{"compound": "Ba₂Co₉O₁₄", "space_group": "R-3", "method": "r2SCAN+U", "opposite-spin valence band edge below the VBM [eV]": 0.10, "energy separation between the spin-up and spin-down conduction band minima [eV]": 0.12}
{"compound": "TiVPd4", "space_group": "Pmmm", "method": "DFT-r2SCAN", "D(EF) [per eV per atom]": 0.83}
{"compound": "K3CrPu2S6", "space_group": "C2/m", "method": "DFT-r2SCAN", "electron effective mass me* along the a direction [m₀]": 1.9, "electron effective mass me* along the b direction [m₀]": 2.3, "out-of-plane (⊥ ab) electron effective mass m* [m₀]": 18}
{"compound": "Cr₂Te₂ICl", "space_group": "Pmm2", "method": "r2SCAN+rVV10", "D(EF) [per eV per atom]": 0.18}
{"compound": "RbVF₃", "space_group": "Pm-3m", "method": "r2SCAN+U", "magnetization M [μ_B/atom]": 0.00}
{"compound": "TlCu2PdBr8", "space_group": "P2/m", "method": "r2SCAN+rVV10", "abs(m_spin) on Cu (SOC) [Bohr magnetons]": 0.28}
{"compound": "Y₂CrAuC", "space_group": "P4/mmm", "method": "DFT-r2SCAN", "main component Vzz of the EFG tensor at Y [×10²¹ V/m²]": -14.3, "electric field gradient asymmetry η at the yttrium nucleus": 0.21, "main component Vzz of the EFG tensor at Cr [×10²¹ V/m²]": -16.8, "electric field gradient asymmetry η at the chromium nucleus": 0.00, "absolute value of the nuclear quadrupole coupling constant of chromium [MHz]": 60.8, "max. NQR freq. (Cr) [MHz]": 30.4}
{"compound": "NiIr2", "space_group": "Pnma", "method": "DFT-r2SCAN", "site-projected magnetic moment of Ni [Bohr magnetons]": 0.63}
{"compound": "Ba₂Ru₂As₂N", "space_group": "C2/m", "method": "DFT-r2SCAN", "11 component of the elastic stiffness tensor in Voigt notation [GPa]": 174, "12 component of the elastic stiffness tensor in Voigt notation [GPa]": 47.8, "13 component of the elastic stiffness tensor in Voigt notation [GPa]": 42.2, "22 component of the elastic stiffness tensor in Voigt notation [GPa]": 124, "23 component of the elastic stiffness tensor in Voigt notation [GPa]": 54.0, "33 component of the elastic stiffness tensor in Voigt notation [GPa]": 95.3}
{"compound": "anti-Th3P4-type Yb₄As₃", "method": "r2SCAN+rVV10", "abs(m_spin) on Yb (SOC) [Bohr magnetons]": 0.13, "total spin magnetic moment with spin-orbit coupling [μB per formula unit]": 0.50}
{"compound": "Zr₆SnTe", "space_group": "Pm-3", "method": "DFT-r2SCAN", "calculated band gap including spin-orbit coupling [eV]": 0.00}
{"compound": "C₉H₂₀Cl₂O₄Ti", "space_group": "P-1", "method": "r2SCAN+rVV10", "mean net atomic charge of Ti from Bader analysis [e]": 2.25, "mean net atomic charge of H from Bader analysis [e]": 0.06, "mean net atomic charge of C from Bader analysis [e]": 0.26, "mean net atomic charge of O from Bader analysis [e]": -1.15, "mean net atomic charge of Cl from Bader analysis [e]": -0.64}
{"compound": "KPuVBr₆", "space_group": "P-31c", "method": "r2SCAN+U", "E_above_hull [meV atom⁻¹]": 26, "volumetric mass density [g/cm3]": 4.24}
{"compound": "Sc5Mg4Ti", "space_group": "P4/mmm", "method": "DFT-r2SCAN", "main component Vzz of the EFG tensor at Ti [×10²¹ V/m²]": 2.35, "electric field gradient asymmetry η at the titanium nucleus": 0.00, "absolute value of the nuclear quadrupole coupling constant of titanium [MHz]": 14.0, "max. NQR freq. (Ti) [MHz]": 3.01}
{"compound": "MnSO₄", "space_group": "C2/c", "method": "r2SCAN+U", "calculated minimum direct energy gap [eV]": 4.03}
{"compound": "MgNb₄VO₁₂", "space_group": "P1", "method": "r2SCAN+U shifted to the HSE06 gap", "principal refractive index at 589 nm (32° from a)": 2.28, "refractive index at 39° from [001] at a wavelength of 589 nm": 2.29, "n(589 nm) at 44° from the b axis": 2.42}
{"compound": "Y₂Ir₂Zn₁₅", "space_group": "R-3m", "method": "DFT-r2SCAN", "absorption cross section per unit volume of a small sphere in water from 400 to 700 nm [μm²/μm³]": 18, "absorption cross section per unit volume of a small sphere in water from 700 to 1350 nm [μm²/μm³]": 3.4}
{"compound": "K₂MnSnI₆", "space_group": "R-3", "method": "r2SCAN+U+rVV10", "V/N [Å³/atom]": 40.3}
{"compound": "Ba8Bi3AsBr4", "space_group": "R-3m", "method": "r2SCAN+rVV10", "absolute value of the nuclear quadrupole coupling constant of arsenic [MHz]": 28.5, "max. NQR freq. (As) [MHz]": 14.2}
{"compound": "FeH₂Cl₂", "space_group": "Cccm", "method": "r2SCAN+U+rVV10", "Neel temperature [K]": 43, "T_ord (mean field) [K]": 98, "TCW [K]": -103, "total magnon bandwidth W_mag [meV]": 13, "maximum magnon velocity [km s⁻¹]": 5.4, "lowest magnon propagation speed [km s⁻¹]": 0.70}
{"compound": "TiVC", "space_group": "Pnma", "method": "DFT-r2SCAN", "L* value": 75, "color coordinate a*": 0.00, "b* coordinate in CIELAB colour space": 0.00, "CIELAB chroma": 1}
{"compound": "La₂MgIr₄As₃", "space_group": "P-4m2", "method": "DFT-r2SCAN", "D(EF) [per eV per atom]": 0.34}
{"compound": "Ti₄CrBi₂", "space_group": "I4/mcm", "method": "DFT-r2SCAN", "nearest-neighbour bond length d(Ti–Cr) [Å]": 2.53, "nearest-neighbour bond length d(Ti–Bi) [Å]": 2.90}
{"compound": "ordered W₀.₅Mo₀.₅Al", "space_group": "P4mm", "method": "DFT-r2SCAN", "enthalpy of formation [eV atom⁻¹]": -0.18}
{"compound": "MgPtTeO₆", "space_group": "P-31c", "method": "DFT-r2SCAN", "ratio of bulk modulus to shear modulus": 1.81, "speed of longitudinal sound waves [km s⁻¹]": 5.69, "shear wave velocity [km s⁻¹]": 3.21, "average speed of sound [km s⁻¹]": 3.57, "Debye temp. [K]": 473, "amorphous limit of the lattice thermal conductivity [W m-1 K-1]": 1.3}
{"compound": "Rb3SnS3", "space_group": "C2/m", "method": "r2SCAN+rVV10", "mean net atomic charge of Rb from Bader analysis [e]": 0.81, "mean net atomic charge of Sn from Bader analysis [e]": 1.13, "mean net atomic charge of S from Bader analysis [e]": -1.19}
{"compound": "La₂CoZnN", "space_group": "P4/mmm", "method": "DFT-r2SCAN", "μ0M [T]": 0.19, "spin polarisation P(EF) [%]": -11}
{"compound": "NbTeSe", "space_group": "R3m", "method": "r2SCAN+rVV10", "incompressibility [GPa]": 41}
{"compound": "Ca₂Ge₂Si", "space_group": "C2/m", "method": "DFT-r2SCAN", "remark": "metallic, and in good metals electrons carry most of the heat", "ratio of bulk modulus to shear modulus": 1.60, "speed of longitudinal sound waves [km s⁻¹]": 5.04, "shear wave velocity [km s⁻¹]": 2.94, "average speed of sound [km s⁻¹]": 3.26, "Debye temp. [K]": 342, "amorphous limit of the lattice thermal conductivity [W m-1 K-1]": 0.75}
{"compound": "Zr2Sn", "space_group": "P4/nmm", "system": "119Sn Mössbauer spectrum", "method": "DFT-r2SCAN", "Sn Mössbauer isomer shift with respect to CaSnO₃ or SnO₂ [mm/s]": 1.66, "quadrupole splitting ΔEQ of Sn [mm/s]": 0.30, "main component Vzz of the EFG tensor at Sn [×10²¹ V/m²]": -3.63, "electric field gradient asymmetry η at the tin nucleus": 0.19}
{"compound": "SrMg₁₆Al₁₂", "space_group": "R3m", "method": "DFT-r2SCAN", "distance between nearest aluminum atoms [Å]": 2.65, "nearest-neighbour bond length d(Mg–Al) [Å]": 2.79, "distance between nearest magnesium atoms [Å]": 3.05, "nearest-neighbour bond length d(Sr–Mg) [Å]": 3.13}
{"compound": "Cs₂PbZn₂Te₄", "space_group": "C2/m", "method": "r2SCAN+rVV10", "mean net atomic charge of Cs from Bader analysis [e]": 0.76, "mean net atomic charge of Pb from Bader analysis [e]": 0.80, "mean net atomic charge of Zn from Bader analysis [e]": 0.59, "mean net atomic charge of Te from Bader analysis [e]": -0.87}